DFT results

r²SCAN+rVV10 run on bare Cu(100), surface Cu atom (bonded to 8 Cu, and to Cl of the adsorbate; level with the adsorbate-free surface's top heavy atom; one of 4 alike) beside reacted MoO2Cl2 (split into ClMoO2 (on Cu) and Cl (on Cu)), coverage 0.99 per nm² (remark: other products may be lower) finished: shortest bond length Cu-Cu = 2.45 Å, longest bond length Cu-Cu = 2.61 Å, bond length Cu-Cl (to the adsorbate) = 2.45 Å